HSE06 ΔSCF on r2SCAN+rVV10 geometries gives a surface Hf atom (bonded to 6 O; 0.8 Å below the adsorbate-free surface's top heavy atom) beside intact adsorbed AlMe2(OiPr) on bare monoclinic HfO2(001) (coverage 0.95 per nm²) (remark: its lab check passed, but had no case like this; the surface is metastable, as it has a lower form; at best metastable, as a reacted form is lower; a bond of the surface opens; less sure for a transition metal in a compound) a XPS chemical shift of Hf 4f7/2 from the substrate component of -0.01 eV.